Simulation summary

crystal	symmetry	method	remark	net magnetic moment μ [μ_B/atom]
Hf2TaOs5Ga2	R-3m	r2SCAN	-	0.00
Ga₂Os₃Ge₃	P-1, triclinic	r2SCAN	-	0.00
MnNiTe₂	P-3m1, trigonal	r2SCAN	-	0.75
Al₃IrEu	I4mm, tetragonal	r2SCAN	-	0.00
Cs2CaSn4	C2/c	r2SCAN	-	0.00
herbertsmithite (Cu₃ZnO₆H₆Cl₂)	-	r2SCAN+rVV10	the magnetic order is undecided	0.00
CrKBr₃	Cc, monoclinic	r2SCAN+U+rVV10	-	0.00
Os₇Hf₄Sb₆	Im-3m, cubic	PBE	-	0.00
AgCsF₃	I4/mcm, tetragonal	r2SCAN	-	0.00
MgV2H6	I4/mmm	HSE06	-	0.00
BaZr(BO₃)₂ (barium zirconium borate)	R-3m, rhombohedral	r2SCANh	-	0.00
Cs3RbPb4	Pmn21	r2SCAN	-	0.00